Computed values

crystal  case  functional  remark  result
amorphous ternary oxide containing indium and zinc in a mole ratio of 1 to 1  O atom (bonded to 2 In and 2 Zn; 2.82 Å from the defect) at interstitial H (charge -1; as H on metal; nearest metals Zn at 1.7 Å, Zn at 1.8 Å, Zn at 2.8 Å, Zn at 3.1 Å and In at 3.5 Å)  LAK on r²SCAN geometries  such values missed their lab check; a learned potential made the glass; usually not the lowest form at this charge  quadrupole coupling C_Q of ¹⁷O 2.68 MHz
amorphous In-Zn oxide (In:Zn = 5:1)  O atom (neighbours In at 2.06 Å (which has 6 O), In at 2.09 Å (5 O), In at 2.11 Å (6 O); 2.67 Å from the defect) at an O vacancy with one H 3.7 Å away (charge -1; as H on metal; the missing O was bonded to 3 In; the metals nearest to the vacant site are In at 1.9 Å, In at 2.0 Å, In at 2.4 Å, In at 2.7 Å and Zn at 4.0 Å)  r²SCAN  such values missed their lab check; a learned potential made the glass; the structure isn't a minimum in HSE06; it may ionize in a larger cell; metals trap two of the electrons, and in HSE06 such forms are almost never as stable as charge +1  quadrupole coupling C_Q of ¹⁷O 3.82 MHz; field-gradient asymmetry η 0.59
amorphous ternary oxide containing gallium and zinc in a mole ratio of 2 to 1  O atom (bonded to 3 Ga at 1.88 to 1.93 Å), quenched structure 5, no defects  HSE06 on r²SCAN geometries  such values missed their lab check; a learned potential made the glass  quadrupole coupling C_Q of ¹⁷O 6.46 MHz
amorphous In-Ga-Zn oxide (In:Ga:Zn = 2:1:3)  O atom (bonded to 1 In, 1 Ga and 2 Zn at 1.86 to 2.25 Å), defect-free, quenched sample 6  HSE06 on r²SCAN geometries  such values missed their lab check; a learned potential made the glass  quadrupole coupling C_Q of ¹⁷O -2.68 MHz
amorphous In-Ga oxide (In:Ga = 1:5)  O atom (bonded to 1 In and 2 Ga; 2.77 Å from the defect) at an O vacancy (charge +2; the missing O was bonded to 1 In and 2 Ga; nearest metals Ga at 2.5 Å, In at 2.7 Å, In at 3.4 Å, Ga at 3.6 Å and Ga at 3.7 Å)  HSE06 on r²SCAN geometries  such values missed their lab check; a learned potential made the glass; includes a lasting rearrangement of the glass  quadrupole coupling C_Q of ¹⁷O 6.52 MHz
amorphous 5:1:3 indium-gallium-zinc oxide  O atom (bonded to 2 In and 2 Zn at 2.01 to 2.22 Å), quenched structure 6, no defects  r²SCAN  such values missed their lab check; a learned potential made the glass  quadrupole coupling C_Q of ¹⁷O 2.47 MHz; field-gradient asymmetry η 0.36
amorphous ternary oxide containing gallium and zinc in a mole ratio of 1 to 5  O atom (bonded to 4 Zn at 1.95 to 2.03 Å), quenched structure 5, no defects  HSE06 on r²SCAN geometries  such values missed their lab check; a learned potential made the glass; the sign means little, as η is near 1  quadrupole coupling C_Q of ¹⁷O 1.76 MHz
amorphous ternary oxide containing indium and gallium in a mole ratio of 2 to 1  O atom (bonded to 2 In and 1 Ga; 2.72 Å from the defect) at an O vacancy holding one H (charge -1; as H on metal; the missing O was bonded to 2 In and 2 Ga; nearest metals In at 1.9 Å, Ga at 1.9 Å, Ga at 2.1 Å, In at 2.6 Å and Ga at 3.5 Å)  HSE06 on r²SCAN geometries  such values missed their lab check; a learned potential made the glass; metals trap two of the electrons, and in HSE06 such forms are almost never as stable as charge +1  quadrupole coupling C_Q of ¹⁷O 5.74 MHz
amorphous ternary oxide containing gallium and zinc in a mole ratio of 5 to 1  O atom (bonded to 3 Ga; 3.11 Å from the defect) at interstitial H (charge -1; as a hydroxyl; nearest metals Ga at 2.3 Å, Ga at 2.5 Å, Ga at 2.6 Å, Zn at 2.7 Å and Ga at 2.9 Å)  HSE06 on r²SCAN geometries  such values missed their lab check; a learned potential made the glass; metals trap two of the electrons  quadrupole coupling C_Q of ¹⁷O 5.97 MHz
amorphous 1:1:2 indium-gallium-zinc oxide  O atom (bonded to 4 In; 2.95 Å from the defect) at an O vacancy with one H 4.3 Å away (charge -1; as H on metal; the missing O was bonded to 2 In and 2 Zn; the metals nearest to the vacant site are In at 1.7 Å, Zn at 1.9 Å, Zn at 2.0 Å, Zn at 2.6 Å and Zn at 3.3 Å)  HSE06 on r²SCAN geometries  such values missed their lab check; a learned potential made the glass; it may ionize in a larger cell; metals trap two of the electrons, and in HSE06 such forms are almost never as stable as charge +1; includes a lasting rearrangement of the glass; the sign means little, as η is near 1  quadrupole coupling C_Q of ¹⁷O -1.72 MHz
amorphous ternary oxide containing gallium and zinc in a mole ratio of 1 to 2  O atom (bonded to 1 Ga and 3 Zn at 1.92 to 2.09 Å), quenched structure 3, no defects  r²SCAN  such values missed their lab check; a learned potential made the glass  quadrupole coupling C_Q of ¹⁷O -3.68 MHz; field-gradient asymmetry η 0.24
amorphous 3:1:2 indium-gallium-zinc oxide  O atom (bonded to 1 In and 2 Ga; 3.21 Å from the defect) at interstitial H (charge +1; as a hydroxyl; nearest metals Zn at 2.4 Å, Zn at 2.5 Å, Zn at 2.7 Å, Zn at 2.8 Å and Ga at 3.1 Å)  LAK on r²SCAN geometries  such values missed their lab check; a learned potential made the glass  quadrupole coupling C_Q of ¹⁷O 5.33 MHz
amorphous ternary oxide containing indium and gallium in a mole ratio of 1 to 2  O atom (bonded to 4 In; 3.00 Å from the defect) at interstitial H (charge -1; as H on metal; nearest metals Ga at 1.8 Å, In at 2.1 Å, In at 2.4 Å, In at 3.3 Å and Ga at 3.5 Å)  r²SCAN  such values missed their lab check; a learned potential made the glass; usually not the lowest form at this charge; includes a lasting rearrangement of the glass  quadrupole coupling C_Q of ¹⁷O 4.30 MHz; field-gradient asymmetry η 0.25
amorphous ternary oxide containing gallium and zinc in a mole ratio of 1 to 1  O atom (bonded to 1 Ga and 2 Zn; 3.42 Å from the defect) at interstitial H (charge -1; as H on metal; nearest metals Zn at 1.6 Å, Zn at 1.7 Å, Ga at 3.2 Å, Ga at 3.2 Å and Ga at 3.5 Å)  r²SCAN  such values missed their lab check; a learned potential made the glass; usually not the lowest form at this charge; includes a lasting rearrangement of the glass  quadrupole coupling C_Q of ¹⁷O 5.85 MHz; field-gradient asymmetry η 0.16
amorphous InGaZnO4  O atom (bonded to 2 In, 1 Ga and 1 Zn; 2.88 Å from the defect) at an O vacancy with one H 2.3 Å away (charge -1; as H on metal; the missing O was bonded to 3 In and 1 Ga; the metals nearest to the vacant site are In at 1.9 Å, In at 1.9 Å, Ga at 2.1 Å, In at 2.6 Å and Ga at 3.6 Å)  LAK on r²SCAN geometries  such values missed their lab check; a learned potential made the glass; it may ionize in a larger cell; metals trap two of the electrons, and in HSE06 such forms are almost never as stable as charge +1  quadrupole coupling C_Q of ¹⁷O 3.15 MHz
amorphous 1:4:1 indium-gallium-zinc oxide  O atom (bonded to 1 In, 1 Ga and 2 Zn; 3.85 Å from the defect) at an O vacancy holding two H (charge +2; as one H on metal and a hydroxyl; the missing O was bonded to 3 Ga; nearest metals Ga at 1.5 Å, Zn at 2.9 Å, Ga at 3.0 Å, Ga at 3.0 Å and Ga at 3.0 Å)  LAK on r²SCAN geometries  such values missed their lab check; a learned potential made the glass; includes a lasting rearrangement of the glass  quadrupole coupling C_Q of ¹⁷O -2.38 MHz
amorphous 10:1:1 indium-gallium-zinc oxide  O atom (bonded to 3 In and 1 Zn; 3.25 Å from the defect) at an O vacancy holding one H (charge +1; as H on metal; the missing O was bonded to 3 In and 1 Zn; nearest metals In at 2.2 Å, In at 2.3 Å, Zn at 2.7 Å, In at 2.7 Å and Zn at 3.6 Å)  HSE06 on r²SCAN geometries  such values missed their lab check; a learned potential made the glass  quadrupole coupling C_Q of ¹⁷O 3.23 MHz
amorphous 2:1:2 indium-gallium-zinc oxide  O atom (bonded to 2 In and 2 Zn; 3.14 Å from the defect) at interstitial H (charge -1; as H on metal; nearest metals Zn at 1.7 Å, Zn at 1.7 Å, In at 3.2 Å, In at 3.2 Å and Zn at 3.5 Å)  r²SCAN  such values missed their lab check; a learned potential made the glass; usually not the lowest form at this charge  quadrupole coupling C_Q of ¹⁷O 1.56 MHz; field-gradient asymmetry η 0.80
amorphous ternary oxide containing indium and gallium in a mole ratio of 1 to 1  O atom (bonded to 2 In and 2 Ga; 3.06 Å from the defect) at an O vacancy with one H 3.3 Å away (charge -1; as H on metal; the missing O was bonded to 1 In and 2 Ga; the metals nearest to the vacant site are In at 1.5 Å, Ga at 1.7 Å, Ga at 2.7 Å, Ga at 3.5 Å and In at 3.7 Å)  r²SCAN  such values missed their lab check; a learned potential made the glass; metals trap two of the electrons, and in HSE06 such forms are almost never as stable as charge +1  quadrupole coupling C_Q of ¹⁷O -2.55 MHz; field-gradient asymmetry η 0.75
amorphous 3:2:1 indium-gallium-zinc oxide  O atom (bonded to 2 In and 1 Ga; 3.76 Å from the defect) at interstitial H (charge +1; as a hydroxyl; nearest metals In at 2.5 Å, In at 2.5 Å, In at 2.6 Å, In at 3.1 Å and Ga at 3.3 Å)  LAK on r²SCAN geometries  such values missed their lab check; a learned potential made the glass  quadrupole coupling C_Q of ¹⁷O 4.06 MHz
amorphous 1:2:1 indium-gallium-zinc oxide  O atom (bonded to 2 Ga and 1 Zn; to 2 Ga and 2 Zn without the defect; 3.15 Å from the defect) at an O vacancy (charge +2; the missing O was bonded to 2 Ga and 1 Zn; nearest metals Ga at 2.5 Å, Zn at 2.7 Å, Ga at 2.7 Å, Ga at 2.9 Å and Ga at 3.1 Å)  LAK on r²SCAN geometries  such values missed their lab check; a learned potential made the glass  quadrupole coupling C_Q of ¹⁷O 4.28 MHz
amorphous In-Ga-Zn oxide (In:Ga:Zn = 3:1:1)  O atom (bonded to 1 In and 2 Zn at 1.88 to 2.09 Å), defect-free, quenched sample 6  r²SCAN  such values missed their lab check; a learned potential made the glass  quadrupole coupling C_Q of ¹⁷O 4.58 MHz; field-gradient asymmetry η 0.77
amorphous In-Ga oxide (In:Ga = 3:1)  O atom (bonded to 3 In and 1 Ga at 2.05 to 2.16 Å), defect-free, quenched sample 6  HSE06 on r²SCAN geometries  such values missed their lab check; a learned potential made the glass  quadrupole coupling C_Q of ¹⁷O -1.87 MHz
amorphous In-Ga-Zn oxide (In:Ga:Zn = 1:3:6)  O atom (bonded to 1 Ga and 3 Zn at 1.86 to 2.08 Å), defect-free, quenched sample 6  r²SCAN  such values missed their lab check; a learned potential made the glass  quadrupole coupling C_Q of ¹⁷O -3.12 MHz; field-gradient asymmetry η 0.68
amorphous In-Ga-Zn oxide (In:Ga:Zn = 5:1:6)  O atom (bonded to 2 In and 2 Zn; 3.01 Å from the defect) at an O vacancy (charge 0; the missing O was bonded to 4 Zn; nearest metals Zn at 1.6 Å, Zn at 1.6 Å, Zn at 1.7 Å, Zn at 2.1 Å and Ga at 3.5 Å)  HSE06 on r²SCAN geometries  such values missed their lab check; a learned potential made the glass  quadrupole coupling C_Q of ¹⁷O 4.11 MHz
amorphous 2:3:1 indium-gallium-zinc oxide  O atom (bonded to 1 In and 2 Ga; 3.00 Å from the defect) at an O vacancy holding one H (charge +1; as H on metal; the missing O was bonded to 1 In, 1 Ga and 1 Zn; nearest metals In at 1.7 Å, Zn at 2.1 Å, Ga at 2.4 Å, In at 3.2 Å and In at 3.4 Å)  HSE06 on r²SCAN geometries  such values missed their lab check; a learned potential made the glass; includes a lasting rearrangement of the glass  quadrupole coupling C_Q of ¹⁷O 5.69 MHz
amorphous Ga2O3  O atom (bonded to 3 Ga; 3.69 Å from the defect) at interstitial H (charge +1; as a hydroxyl; nearest metals Ga at 2.4 Å, Ga at 2.7 Å, Ga at 3.1 Å, Ga at 3.3 Å and Ga at 3.3 Å)  LAK on r²SCAN geometries  such values missed their lab check; a learned potential made the glass  quadrupole coupling C_Q of ¹⁷O 4.43 MHz
amorphous In-Zn oxide (In:Zn = 1:5)  O atom (bonded to 4 Zn; 2.93 Å from the defect) at an O vacancy holding two H (charge 0; as two H on metals; the missing O was bonded to 4 Zn; nearest metals Zn at 1.9 Å, Zn at 1.9 Å, Zn at 2.3 Å, Zn at 2.4 Å and Zn at 3.1 Å)  HSE06 on r²SCAN geometries  such values missed their lab check; a learned potential made the glass  quadrupole coupling C_Q of ¹⁷O 2.08 MHz
amorphous In-Zn oxide (In:Zn = 1:3)  O atom (bonded to 1 In and 3 Zn; 2.49 Å from the defect) at an O vacancy (charge +2; the missing O was bonded to 1 In and 3 Zn; nearest metals Zn at 2.3 Å, In at 2.3 Å, Zn at 2.6 Å, Zn at 2.7 Å and Zn at 2.7 Å)  HSE06 on r²SCAN geometries  such values missed their lab check; a learned potential made the glass  quadrupole coupling C_Q of ¹⁷O -2.58 MHz